r2SCAN meta-GGA run on Tl4AgGaTe4 (C2, no. 5) finished: formation energy from the elements = -0.34 eV atom⁻¹
Boltzmann equation in PET-MAD, on a structure that the potential relaxed and DFT didn't run on AuAl5S8 (F-43m, no. 216), temperature: 300 finished: off-diagonal fraction κOD/κL at room temperature (phonon Boltzmann transport, MLFF) = 23.43 %, Γ_4ph/Γ_total of heat-carrying modes (300 K, BTE, ML potential) = 9.0 %, MFP below which phonons contribute 50% of κ_lat at room temperature (ML potential, BTE) = 5.0 nm, BTE-calculated a-axis lattice thermal conductivity κL at room temperature using a machine learning potential (MLP) = 1.74 W m-1 K-1, lattice thermal conductivity κb at room temperature from BTE calculations with an ML potential = 1.74 W m-1 K-1, c-axis lattice thermal conductivity at room temperature from the Boltzmann transport equation with a machine-learned potential = 1.74 W m-1 K-1
r2SCAN+rVV10 run on TiSe3O8 (Ia-3, no. 206) finished: average volume per atom = 13.1 Å³/atom
r2SCAN, with independent particles run on PaOs3B (Pm-3m, no. 221), gap: HSE06, wavelength: 365, period: 100, width: 30, height: 150 finished: film refractive index at 365 nm = 4.33, extinction coefficient κ of the film at a wavelength of 365 nm = 2.87